DFT results

| Crystal | Space group | Case | Method | Remark | Result |
|---|---|---|---|---|---|
| a-InGaZnO (In:Ga:Zn = 5:1:6) | - | O atom (bonded to 2 In and 3 Zn; to 1 In and 3 Zn without the defect; 3.85 Å from the defect) at interstitial H (charge +1; as a hydroxyl; nearest metals Zn at 2.5 Å, Zn at 2.5 Å, Zn at 2.5 Å, Zn at 2.6 Å and Zn at 2.8 Å) | DFT-r2SCAN | such values missed their lab check; a learned potential made the glass; includes a lasting rearrangement of the glass | C_Q(¹⁷O) -2.14 MHz; quadrupole asymmetry parameter η 0.52 |
| IrAl | No. 221 | Cu diffusion by exchange with a vacancy, substitutional on the Al site, paired with V_Al | DFT-r2SCAN | - | QTAIM charge of Cu in the ground-state configuration 0.29 e; magnetic moment of the copper atom in the minimum-energy configuration 0 μB; defect relaxation volume in the ground state -8.7 Å3; shortest Cu-Ir distance in the lowest-energy state 2.61 Å; shortest Cu-Al distance in the lowest-energy state 2.93 Å |
| Si on Hf's site near the interface of monoclinic HfO2(001) on amorphous SiO2 | - | site bonded to 7 O atoms, 3.9 Å on the monoclinic HfO$_2$ side of interface 1 | DFT-HSE06 | one site in one model; this method missed its lab check | (0/-2) charge transition level above the VBM of monoclinic HfO$_2$ 4.92 eV; depth of the (0/-2) transition level below the m-HfO$_2$ conduction-band edge 0.76 eV; thermodynamic transition level ε(0/-2) relative to the valence band maximum of amorphous SiO$_2$ 5.48 eV; trap level (0/-2) below E$_C$ of a-SiO$_2$ 1.99 eV |
| clean Ge(111) 2×2 surface with Ge adatoms | - | neutral Al atom on Ge's site, cell cross-section 1.66 nm² parallel to the surface | r²SCAN+rVV10 | - | mean length of the Al atom's bonds to the host (in an adatom's place) 2.58 Å; mean length of the Al atom's bonds to the host (in the top atomic layer (a site that bears an adatom)) 2.56 Å; mean bond length of Al to its host neighbors at a threefold site in the outermost layer 2.44 Å; mean Al–host bond length with Al one atomic layer below the topmost layer 2.48 Å; mean Al–host bond length with Al two atomic layers below the topmost layer 2.43 Å; average bond length between an Al atom in the sixth atomic layer and its host neighbors 2.45 Å |